Computed values

Sc₂AlGe₂ (C2/m) / r2SCAN / plasma frequency: 2.92 eV / rms Fermi velocity: 4.34 ×10⁵ m/s / resistivity times mean free path: 26.3 ×10⁻¹⁶ Ω m² / lowest plasma frequency: 2.50 eV / highest plasma frequency: 3.49 eV / resistivity times mean free path along best axis: 18.3 ×10⁻¹⁶ Ω m²
CaAuSi (P63/mmc) / r2SCAN / formation energy: -0.7 eV per atom
MnRh₂Ir (I4/mmm) / r2SCAN / plasma frequency: 4.45 eV / rms Fermi velocity: 3.54 ×10⁵ m/s / resistivity times mean free path: 10.8 ×10⁻¹⁶ Ω m² / lowest plasma frequency: 2.17 eV / highest plasma frequency: 5.23 eV / resistivity times mean free path along best axis: 8.20 ×10⁻¹⁶ Ω m²
Sr₃PdSn₃Ge₂ (P6̄2m) / r2SCAN / resistivity times mean free path along worst axis: 28.5 ×10⁻¹⁶ Ω m²
LaNi₆Ge₄ (P6̄m2) / r2SCAN / elastic constant (C11): 229 GPa / elastic constant (C12): 131 GPa / elastic constant (C13): 108 GPa / elastic constant (C33): 244 GPa / elastic constant (C44): 60.0 GPa
YSBr (Pmmn) / r2SCAN+rVV10 / mean Bader charge (Y): 2.06 e / mean Bader charge (S): -1.35 e / mean Bader charge (Br): -0.71 e
Na₅PuO₆ (C2/m) / r2SCAN / effective density of valence states at 300 K: 2.9e+20 per cm³ / distance to the next valence band of its spin: 0.07 eV / distance to the valence top of the other spin: 0.13 eV
HfZrRh₆ (P4/mmm) / r2SCAN / nearest neighbours (Hf–Rh): 2.76 Å / nearest neighbours (Rh–Rh): 2.76 Å / nearest neighbours (Zr–Rh): 2.77 Å
MgGa₄Al (C2/m) / r2SCAN / interband ε2 (3 eV): 8.0 / interband ε2 (5 eV): 2.3
Ba₂CoCl₆ (P2₁/c) / r2SCAN+U+rVV10 / electron density of states mass: 13 m_e / effective density of conduction states at 300 K: 1.2e+21 per cm³ / distance to the next conduction band of its spin: 0.04 eV / hole mass: 4.0 m_e / hole density of states mass: 4.9 m_e / effective density of valence states at 300 K: 2.7e+20 per cm³
CH8CuN2O5P2 (C2/c) / r2SCAN+rVV10 / other spins edge below the valence band top: 0.55 eV / other spins edge above the conduction band bottom: 2.99 eV
LiNbO₂F₂ (P2₁/c) / r2SCAN shifted to the HSE06 gap / onset of direct absorption at 1 per μm: 5.18 eV / calculated onset above band gap: 0.09 eV / onset of direct absorption at 10 per μm: 5.22 eV / direct absorption at 589 nm: 0.00 per μm / efficiency of an ideal solar cell 0.5 μm thick by direct absorption: 0.0 %
Ra₂AmOsO₆ (Fm3̄m) / r2SCAN / wavelength (dip in reflectance): 610 nm / reflectance (dip in reflectance): 10 %
C11H14N2OS (P-1) / r2SCAN+rVV10 / volume: 9 Å³ per atom
MgO (magnesia) (Ibam) / r2SCAN / elastic constant (C11): 151 GPa / elastic constant (C12): 125 GPa / elastic constant (C13): 67.7 GPa / elastic constant (C22): 207 GPa / elastic constant (C23): 83.0 GPa / elastic constant (C33): 276 GPa
Rb₂La₂NpS₆ (C2/m) / r2SCAN+rVV10 / electron density of states mass: 5.6 m_e / effective density of conduction states at 300 K: 3.3e+20 per cm³ / distance to the next conduction band of its spin: 0.01 eV / distance to the conduction bottom of the other spin: 0.62 eV / hole mass: 6.2 m_e / hole density of states mass: 7.2 m_e
Ag₂AuSnSe₄ (I4̄2m) / r2SCAN+rVV10 / electrons per atom (filled shells, Sn 5p): 2.0 / electrons per atom (filled shells, Se 4p): 4.6 / band centre from the Fermi level (filled shells, Se 4p): -3.09 eV
Gd₃NSe₃ (Pnma) / r2SCAN / electron density of states mass: 0.76 m_e / effective density of conduction states at 300 K: 1.7e+19 per cm³ / distance to the next conduction band of its spin: 0.09 eV / distance to the conduction bottom of the other spin: 0.01 eV / hole mass: 1.2 m_e / hole density of states mass: 0.96 m_e
Ag₃TeS₃Br (R3m) / HSE06 / calculated band gap: 2.1 eV
Fr₂Li₂GeO₄ (P1̄) / r2SCAN / nearest neighbours (Ge–O): 1.74 Å / nearest neighbours (Li–O): 1.89 Å / nearest neighbours (Fr–O): 2.96 Å
BaBiCuSe3 (P21/m) / r2SCAN+rVV10 / elastic constant (C11): 63.4 GPa / elastic constant (C12): 37.1 GPa / elastic constant (C13): 29.7 GPa / elastic constant (C22): 95.5 GPa / elastic constant (C23): 21.5 GPa / elastic constant (C33): 79.9 GPa
VMoRuPt (Pmmm) / r2SCAN / states at the Fermi level: 0.73 per eV per atom
BaY2Ga6 (P6/mmm) / r2SCAN / interband ε2 (0.5 eV): 20 / interband ε2 (0.75 eV): 15 / interband ε2 (1 eV): 21 / interband ε2 (1.25 eV): 14 / interband ε2 (1.5 eV): 23 / interband ε2 (2 eV): 13
La8GeSe7 (Fm-3m) / r2SCAN+rVV10 / nearest neighbours (La–Ge): 3.01 Å / nearest neighbours (La–Se): 3.05 Å
C₃H₂AgN₃O₃ (P2₁/c) / r2SCAN+rVV10 / field gradient Vzz (Ag): -8.40 ×10²¹ V/m² / field gradient's asymmetry (Ag): 0.78
Ca₂Ni₃RuSi₄ (P4̄m2) / r2SCAN / volume: 15 Å³ per atom
Ag₂Au₈Zn₃ (Cmmm) / r2SCAN / mean Bader basin volume (Ag): 17.5 Å³ / mean Bader basin volume (Au): 20.8 Å³ / mean Bader basin volume (Zn): 11.2 Å³
Fe₁₀GaB₃ (Fm3̄m) / r2SCAN / net magnetic moment: 1.7 μB per atom
Sr₂Ni₂In (Cmmm) / r2SCAN / site moments (Ni): 0.29 μB
Fr₅AgO₂Te (P4/mmm) / r2SCAN+rVV10 / energy above hull: 27 meV/atom / density: 6.33 g/cm³ / formation energy with spin-orbit coupling: -1.081 eV/atom
Hf₂AlC (R3̄m) / r2SCAN / mean Bader basin volume (Hf): 14.1 Å³ / mean Bader basin volume (Al): 24.3 Å³ / mean Bader basin volume (C): 13.6 Å³
Ti₂Pd₂AlSb (I4̄2d) / r2SCAN / mean electron effective mass: 1.10 electron masses